Simulation summary

[LAK on r2SCAN geometries] amorphous InGaZnO4 of low density (4.75 g/cm³), O atom (neighbours Ga at 1.89 Å (which has 4 O), Zn at 2.00 Å (2 O), Zn at 2.13 Å (4 O), In at 2.21 Å (5 O); 2.5 Å from the defect) at an O vacancy (charge 0; the missing O was bonded to 2 In and 1 Zn; nearest metals Zn at 1.6 Å, In at 1.9 Å, In at 2.5 Å, Ga at 3.0 Å and Ga at 3.5 Å) (remark: such values missed their lab check; a learned potential made the glass): ¹⁷O quadrupole coupling constant (C_Q) = -2.92 MHz, asymmetry η_Q of the quadrupole coupling tensor = 0.27